Calculated properties

boron nitride (BN) (F-43m), B-on-N antisite defect (BN), most stable geometry for each charge state / DFT-HSE06 (remark: it may have changed its form; not checked against measurements) / change in defect formation energy at -1% strain under uniaxial stress along [110] for charge state -1, most favorable orientation, Fermi level at the VBM: -30 meV